First-principles data

formula  system  functional  remark  result
amorphous In-Ga-Zn oxide (In:Ga:Zn = 1:4:1)  Ga atom (bonded to 4 O; 3.26 Å from the defect) at an O vacancy holding one H (charge +1; as H on metal; the missing O was bonded to 1 In, 1 Ga and 2 Zn; nearest metals Zn at 1.9 Å, Zn at 1.9 Å, In at 2.2 Å, Ga at 2.5 Å and Ga at 3.6 Å)  HSE06 on r2SCAN geometries  such values missed their lab check; a learned potential made the glass  quadrupole coupling C_Q of ⁷¹Ga -5.8 MHz
amorphous In-Ga oxide (In:Ga = 1:2)  Ga atom (neighbours O at 1.81, 1.87, 1.92, 2.08 and 2.08 Å; nearest metal In at 3.06 Å; 2.73 Å from the defect) at interstitial H (charge +1; as a hydroxyl; nearest metals In at 2.5 Å, In at 2.5 Å, In at 2.7 Å, Ga at 2.7 Å and Ga at 2.7 Å)  LAK on r2SCAN geometries  such values missed their lab check; a learned potential made the glass  quadrupole coupling C_Q of ⁷¹Ga 21.7 MHz; field-gradient asymmetry η 0.86